First-principles data

crystal & system & theory & remark & mean bond length at O sites [Å] \\
\hline
HfO2:Si,Ti (3.12 and 3.12 cat%, respectively) in the monoclinic P21/c phase & fully relaxed, single Hf30SiTiO64 SQS & r²SCAN+rVV10 & - & 2.098 \\
tetragonal (P42/nmc) phase of Hf0.75Zr0.25O2 doped with La on 6.25% of cation sites, with 1.56% of the O sites vacant for charge compensation & fully relaxed, single Hf23Zr7La2O63 SQS & r²SCAN+rVV10 & the tetragonal cell is distorted, and is tetragonal only on average & 2.143 \\